DFT results

Compound; Symmetry; System; Method; Result
TaMoN2; No. 123; lattice fixed to that of TaNbN2; GGA-PBEsol; "avg. NN distance r_NN 2.186 Å; average Mo-site bond length (6 nearest neighbors) 2.187 Å"
RuNi2Al; Fm-3m; on the lattice of MnNi2Al; GGA-PBEsol; "avg. NN distance r_NN 2.473 Å; average Ru-site bond length (8 nearest neighbors) 2.473 Å"
Pb2ZrTiO6; No. 38; (001) biaxial strain, ε_∥ = +2.25%, ε_⊥ = 0; GGA-PBEsol; "avg. NN distance r_NN 2.048 Å; shortest Pb–neighbor distance in the first coordination shell 2.421 Å; longest Pb bond length in the first coordination shell 3.075 Å"
TiVO4; No. 113; +3% strain along [110], no Poisson relaxation; GGA-PBEsol; "avg. NN distance r_NN 1.863 Å; shortest V–neighbor distance in the first coordination shell 1.797 Å; longest V bond length in the first coordination shell 2.039 Å"